| compound | symmetry | case | theory | remark | result |
|---|---|---|---|---|---|
| La2RuSe | P4/mmm, tetragonal | - | HSE06 | - | K_0 69 GPa |
| Ca2RuRhGe2 | P-4m2, tetragonal | fixed Sr2RuRhGe2 cell | PBEsol | - | average distance from each atom to its closest neighbor 2.687 Å; mean bond length between the Ca site and its 8 nearest neighbours 3.122 Å |
| ZrCuGa2 | P4/nmm, tetragonal | - | optB88-vdW | - | cell volume per atom 16.8 Å³ per atom |
| AlSe | R-3m, rhombohedral | - | rev-vdW-DF2 | - | calculated bandgap 1.19 eV |
| SrAuAs | P6_3/mmc, hexagonal | - | PBEsol | - | softest optical mode frequency at q = 0 (negative if unstable) 53.14 cm⁻¹ |
| Co2CrSe4 | P-42m, tetragonal | fixed Co2CrS4 cell | rVV10+SOC | - | density of states within about 0.2 eV of the Fermi energy 0.854 states/eV per atom; maximum local spin moment 0.673 Bohr magnetons; maximum absolute m_orb over all atomic sites 0.034 Bohr magnetons |
| KBC | P6_3/mmc, hexagonal | - | LAK | - | m_e* 0.32 mₑ |
| Ta3In | Cmmm, orthorhombic | - | HSE06 | - | calculated bandgap 0.00 eV |
| La2CoNiSe6 | R-3, rhombohedral | - | r2SCAN | - | cell volume per atom 21.6 Å³ per atom |
| La4O | Pm-3m, cubic | - | PET-OMAD-S (machine-learned potential) | without LO-TO splitting | top zone-centre optical mode 265 cm⁻¹ |
| ScCu4Al | F-43m, cubic | - | WC | - | K_0 142 GPa |
| PdSnTe4 | C2/m | - | vdW-DF2 | - | ΔH_f -0.13 eV per atom |